PtBi2 in Pbca by r2SCAN+rVV10 => Pt 5d PDOS at EF (states/eV/Pt atom) 0.13, Bi 6s PDOS at EF (states/eV/Bi atom) 0.032, Bi 6p PDOS at EF (states/eV/Bi atom) 0.22
Mo2Rh5Pt5 in C2/m by DFT (r2SCAN) => Bader partial charge averaged over Mo sites 1.19 e, Bader partial charge averaged over Rh sites -0.08 e, Bader partial charge averaged over Pt sites -0.40 e
PdCs2H4F10 in P21/c by DFT (r2SCAN) => me* 5.90 m_0
Nb4BSe5 in C2/m by DFT (r2SCAN) => heat of formation -0.97 eV atom⁻¹
Ti2Te in Pnnm by DFT (r2SCAN) => Ti 3d orbital occupancy per atom 3.1, band center ε_3d − EF of occupied Ti states -1.57 eV, Te 5s orbital occupancy per atom 1.7, band center ε_5s − EF of occupied Te states -13.18 eV, Te 5p orbital occupancy per atom 4.4, band center ε_5p − EF of occupied Te states -5.03 eV
Au2Ba2Ge in C2/m by DFT (r2SCAN) => NN Au–Ge separation 2.57 angstrom, NN Ba–Au separation 3.34 angstrom
Au4AgBa in F-43m by DFT (r2SCAN) => absorptive part of the interband relative permittivity at 3 eV 8.2, absorptive part of the interband relative permittivity at 5 eV 4.1
AlAgCa2 in P4/mmm by DFT (r2SCAN) => Ca-site Vzz -0.51 ×10²¹ V/m², η of the EFG at Ca 0.00, modulus of the calcium nuclear quadrupole coupling e²Qq/h 0.504 MHz, highest ν_NQR(Ca) 0.108 MHz, Ag-site Vzz -1.18 ×10²¹ V/m², η of the EFG at Ag 0.00
InCr5Se8 in C2/m by DFT (r2SCAN) => band gap pressure coefficient -61.5 meV/GPa, calculated volume deformation potential of the band gap aV 3.10 eV, calculated logarithmic volume derivative of the minimum direct bandgap 0.98 eV, d ln μ/d ln V of the magnetic moment μ 0.38, B 50.5 GPa
La6Sn2Ge in Amm2 by DFT (r2SCAN) => mean atomic volume 32.4 Å^3/atom
CdAtBr in P21/m by r2SCAN+rVV10 => hole effective mass along b 0.24 m_0, hole effective mass at 10° from the c axis 1.5 m_0, valence-band hole effective mass at an angle of 10° to the reciprocal axis a* 8.9 m_0
Zn3MgF8 in Cm by DFT (r2SCAN) => me* 0.53 m_0
IrRh2Y in R-3m by DFT (r2SCAN) => Y 4d PDOS at EF (states/eV/Y atom) 0.33, Rh 4d PDOS at EF (states/eV/Rh atom) 0.85, Ir 5d PDOS at EF (states/eV/Ir atom) 1.29
K3Sr2TcO6 in C2/m by hybrid DFT (HSE06) => calculated minimum direct band gap 1.79 eV
Cr4MoW3 in P4/mmm by DFT (r2SCAN) => W 5d PDOS at EF (states/eV/W atom) 0.22, Mo 4d PDOS at EF (states/eV/Mo atom) 0.27, Cr 3d PDOS at EF (states/eV/Cr atom) 0.59
Tl2SeCl6 in Fm-3m by r2SCAN+rVV10 => mean atoms-in-molecules (AIM) basin volume for Tl 29.5 Å3, mean atoms-in-molecules (AIM) basin volume for Se 13.2 Å3, mean atoms-in-molecules (AIM) basin volume for Cl 26.9 Å3
Ru4TiSc3 in R-3m by DFT (r2SCAN) => ωp 6.31 eV, Fermi-surface rms average of vF 6.16 ×10⁵ m/s, resistivity–mean free path product (ρλ) 8.28 ×10⁻¹⁶ Ω m², minimum plasma energy ħω_p 6.28 eV, highest plasma frequency ωp in any direction 6.35 eV, product of resistivity and electron mean free path along the most favourable axis 8.21 ×10⁻¹⁶ Ω m²
Li2SbCO7P in P21/m by DFT (r2SCAN) => mean atoms-in-molecules (AIM) basin volume for Li 3.6 Å3, mean atoms-in-molecules (AIM) basin volume for Sb 19.6 Å3, mean atoms-in-molecules (AIM) basin volume for C 3.4 Å3, mean atoms-in-molecules (AIM) basin volume for P 2.8 Å3, mean atoms-in-molecules (AIM) basin volume for O 16.7 Å3
Zn2InGa4 in Immm by DFT (r2SCAN) => heat of formation 0.09 eV atom⁻¹
Sc6C2Bi3 in I4/mmm by DFT (r2SCAN) => shear elastic modulus 44.6 GPa, Young's modulus 112 GPa, Poisson's coefficient ν 0.25, crystal density 6.37 g/cm³, B 75.3 GPa, universal anisotropy index (5G_V/GR + KV/KR − 6) 0.50
ferroelectric KH2PO4 by DFT (r2SCAN) => valence-band separation Ev1 − Ev2 0.00 eV
CaSb2F12 in C2 by r2SCAN+rVV10 => NN Sb–F separation 1.85 angstrom, NN Ca–F separation 2.26 angstrom
Cs4SeF2 in Cmcm by r2SCAN+rVV10 shifted to the HSE06 gap => refractive index along the a axis at 589 nm 1.87, refractive index along the b axis at 589 nm 1.90, RI at 589 nm (along c) 1.87
PdNi3Y2P4 in P-4m2 by DFT (r2SCAN) => lightness in the CIE L*a*b* color space 75, a* 1, CIE b* -1, CIELAB chroma C* 1